Crystal & Space group & Case & Method & Result \\
\hline
rhombohedral Al$_5$Mo & R$\bar{3}$c, No. 167 & (01$\bar{1}$2)-oriented surface, terminated by half a layer of Al, with Al and Al beneath & r2SCAN & displacement of surface aluminum atoms away from the middle of the slab -0.14 Å \\
half-Heusler RhSbTi & - & (110)-oriented surface, RhSbTi-terminated, with RhSbTi beneath & r2SCAN & displacement of surface titanium atoms away from the middle of the slab -0.18 Å; displacement of surface rhodium atoms away from the middle of the slab -0.18 Å; displacement of surface antimony atoms away from the middle of the slab 0.22 Å \\
orthorhombic In$_2$PdSr & Cmcm, No. 63 & (100)-oriented surface, In2PdSr-terminated, with In2PdSr beneath & r2SCAN & displacement of surface palladium atoms away from the middle of the slab -0.17 Å; displacement of surface strontium atoms away from the middle of the slab -0.06 Å; displacement of surface indium atoms away from the middle of the slab 0.00 Å \\
trigonal LaPt$_2$ScSi$_2$ & P$\bar{3}$m1, No. 164 & (0001)-oriented surface, terminated by half a layer of La, with PtSi beneath & r2SCAN & displacement of surface lanthanum atoms away from the middle of the slab -0.34 Å \\
LiGdCl4 & I41/a & (101) surface, ending in Cl over Li & r2SCAN & displacement of surface chlorine atoms away from the middle of the slab 0.00 Å \\
rhombohedral thallium bismuth telluride (TlBiTe$_2$) & R$\bar{3}$m, No. 166 & (10$\bar{1}$1)-oriented surface, terminated by half a layer of Bi, with Te beneath & r2SCAN+rVV10 & displacement of surface bismuth atoms away from the middle of the slab -0.44 Å \\
CaCu5 & P6/mmm & (10-11) surface, ending in half a plane of Cu over Cu and CaCu2 & r2SCAN & displacement of surface copper atoms away from the middle of the slab -0.17 Å \\
hexagonal Ga$_3$Ti$_5$ & P6$_3$/mcm, No. 193 & (0001)-oriented surface, terminated by half a layer of Ti, with Ti$_3$Ga$_3$ beneath & r2SCAN & displacement of surface titanium atoms away from the middle of the slab -0.06 Å \\
orthorhombic Dy$_3$InS$_6$ & Pnnm, No. 58 & (010)-oriented surface, Dy-terminated, with S and S beneath & r2SCAN & displacement of surface dysprosium atoms away from the middle of the slab -0.55 Å \\
tetragonal SbScY & P4/nmm, No. 129 & (100)-oriented surface, terminated by half a layer of SbScY, with SbScY beneath & r2SCAN & displacement of surface scandium atoms away from the middle of the slab 0.06 Å; displacement of surface antimony atoms away from the middle of the slab 0.04 Å; displacement of surface yttrium atoms away from the middle of the slab -0.22 Å \\
orthorhombic perovskite sodium uranate(V) & - & (001)-oriented surface, terminated by 2 O, with O beneath & r2SCAN+U & displacement of surface oxygen atoms away from the middle of the slab -0.31 Å \\
C10H18Cu2N4O10 & P-1 & (01-1) surface, ending in H (out of H2O2) over O (out of NHO), H, half a plane of H, H, N, NH (out of NHO), Cu, HO2 (out of H2O2) and H & r2SCAN+rVV10 & displacement of surface hydrogen atoms away from the middle of the slab -0.24 Å \\
cubic HoIn$_3$ & Pm$\bar{3}$m, No. 221 & (111)-oriented surface, HoIn$_3$-terminated, with HoIn$_3$ beneath & r2SCAN & displacement of surface holmium atoms away from the middle of the slab -0.13 Å; displacement of surface indium atoms away from the middle of the slab 0.22 Å \\
monoclinic Ag$_2$AsNi$_2$O$_6$ & C2/m, No. 12 & (010)-oriented surface, AgNiO$_2$-terminated, with AsO$_2$ beneath & r2SCAN & displacement of surface oxygen atoms away from the middle of the slab -0.13 Å; displacement of surface silver atoms away from the middle of the slab -0.16 Å; displacement of surface nickel atoms away from the middle of the slab -0.21 Å \\
orthorhombic AgInS$_4$Sb & Imma, No. 74 & (011)-oriented surface, terminated by half a layer of In, with Ag beneath & r2SCAN & displacement of surface indium atoms away from the middle of the slab 0.30 Å \\
orthorhombic potassium barium phosphate (KBaPO$_4$) & Pnma, No. 62 & (100)-oriented surface, Ba-terminated, with O beneath & r2SCAN & displacement of surface barium atoms away from the middle of the slab -0.17 Å \\
tetragonal BiCaFS$_2$ & P4/nmm, No. 129 & (100)-oriented surface, BiCaFS2-terminated, with BiCaFS2 beneath & r2SCAN+rVV10 & displacement of surface calcium atoms away from the middle of the slab -0.45 Å; displacement of surface bismuth atoms away from the middle of the slab 0.01 Å; displacement of surface fluorine atoms away from the middle of the slab -0.08 Å \\
triclinic bismuth octaborate (Bi$_2$B$_8$O$_{15}$) & P$\bar{1}$, No. 2 & (100)-oriented surface, BiB$_2$O$_7$-terminated, with BO beneath & r2SCAN & displacement of surface bismuth atoms away from the middle of the slab -0.48 Å \\
tetragonal Cu$_2$Sb$_2$Sr & P4/nmm, No. 129 & (112)-oriented surface, CuSb-terminated, with Sr$_2$Cu$_2$Sb$_2$ beneath & r2SCAN & displacement of surface copper atoms away from the middle of the slab -0.39 Å; displacement of surface antimony atoms away from the middle of the slab 0.01 Å \\
triclinic C$_{18}$H$_{32}$MnN$_2$O$_8$P$_2$ & P$\bar{1}$, No. 2 & (111)-oriented surface, terminated by half a layer of H, with H beneath & r2SCAN+rVV10 & displacement of surface hydrogen atoms away from the middle of the slab 0.06 Å \\
monoclinic NbRh & P2/m, No. 10 & (10$\bar{1}$)-oriented surface, terminated by half a layer of Nb, with Rh beneath & r2SCAN & displacement of surface niobium atoms away from the middle of the slab -0.26 Å \\
triclinic Cs(C$_2$HO$_4$)(C$_2$H$_2$O$_4$)·2H$_2$O & P$\bar{1}$, No. 2 & ($\bar{1}$21)-oriented surface, O-terminated, with O and H beneath & r2SCAN+rVV10 & displacement of surface oxygen atoms away from the middle of the slab -0.05 Å \\
monoclinic ordered Rb$_{0.5}$Li$_{0.5}$F & C2/c, No. 15 & (010)-oriented surface, terminated by 2 Rb, with F beneath & r2SCAN & displacement of surface rubidium atoms away from the middle of the slab -0.11 Å \\
orthorhombic Cu$_2$O$_3$Sr & Cmmm, No. 65 & (110)-oriented surface, terminated by half a layer of Sr, with O beneath & r2SCAN & displacement of surface strontium atoms away from the middle of the slab -0.17 Å \\